With vdW-DF-C09, we obtain for ScTiCu4In2 [P4/mmm] a density of states within about 0.4 eV of the Fermi energy of 0.634 states/eV per atom.